Computed values

* Ge2S5SbSc, ultrathin sheet: DFT-PBEsol (remark: doubtful) electron affinity 5.59 eV
* BN, ultrathin sheet, strained +1% along both in-plane axes: DFT-r2SCAN electron affinity 0.81 eV
* Ga2TeSe, sheet, +2% uniaxial strain along a shortest lattice vector: DFT-r2SCAN (remark: doubtful) electron affinity 4.36 eV
* Hf2Se6Ti, ultrathin sheet: r2SCAN+rVV10 electron affinity 5.36 eV
* PtTe2, sheet: DFT-r2SCAN electron affinity 4.08 eV
* GaTe, ultrathin sheet, strained +1.2% along both in-plane axes: DFT (LDA) electron affinity 4.02 eV
* ScNbN2Br2, sheet: DFT-HSE06 (remark: doubtful) electron affinity 5.87 eV
* BiBr3, sheet: DFT-r2SCAN electron affinity 4.15 eV
* ordered W0.5Mo0.5S2, ultrathin sheet, uniaxial strain of +2% in the sheet plane, transverse to the shortest primitive vector: DFT-PBE electron affinity 4.30 eV
* In4Se3S, sheet, +1.6% biaxial strain in its plane: DFT-PBEsol (remark: doubtful) electron affinity 4.66 eV
* HfS2Se2Sn, ultrathin sheet: MS2 (remark: doubtful) electron affinity 6.14 eV
* SbScSeTe2, ultrathin sheet, strained +1.2% along both in-plane axes: revTPSS (remark: doubtful) electron affinity 5.05 eV